| Formula | Space group | Case | expt. | Functional | Remark | Result |
|---|---|---|---|---|---|---|
| orthorhombic In5AlP5Sb | Pmm2 | -1% uniaxial strain along [100] | - | GFN1-xTB (tight binding) | - | E(ε) − E(0) 0.577 meV per atom; uniaxial stress σ (positive in tension) -0.634 GPa |
| trigonal ordered Mg0.125Cd0.875S0.625Se0.375 | P3m1 | - | - | r2SCAN | - | conduction-band effective mass 0.15 m0 |
| tetragonal Ru3CoNiAl5 | P4mm | - | - | PBEsol | - | D(E) averaged from about 0.2 eV below to about 0.2 eV above EF 0.568 states/eV per atom; GH 112.5 GPa; E_VRH 284.5 GPa; elastic constant C11 313.9 GPa; elastic constant C12 143.7 GPa; elastic constant C13 140.0 GPa |
| hexagonal Fe6CGe2 | P-62m | - | - | r2SCAN | - | lowest Γ-point phonon frequency excluding acoustic modes (imaginary reported as negative) 75.18 cm^-1 |
| AlN | - | - | a = 3.112 Å (wurtzite, 300 K), density 3.25 g/cm³ (ceramic) | HSE06 | - | unit cell dimension a 3.105 Å; unit-cell parameter c 4.969 Å; calculated density 3.281 g/cm3; average nearest-neighbor distance 1.886 Å; minimum distance from N to its nearest neighbors 1.886 Å; maximum distance from N to its first-shell neighbors 1.898 Å |
| Na2CuSbS4 | Pmm2 | - | - | PBEsol | doubtful: it relaxed to a cell whose proportions differ from the given one's by over 8% | cell volume per atom 24.7 A^3/atom |
| rhombohedral ordered Mg0.5Hg0.5Se0.25Te0.75 | R3m | - | - | MACE-MPA-0 (machine-learned potential) | - | bulk modulus B0 35 GPa |
| orthorhombic VFeRhPt | Pmmm | - | - | PBEsol+DMFT | - | maximum dynamically screened moment of a d shell in the paramagnetic state 1.272 μ_B; instantaneous d-shell moment (maximum over sites) 2.185 μ_B; quasiparticle mass enhancement 2.156 |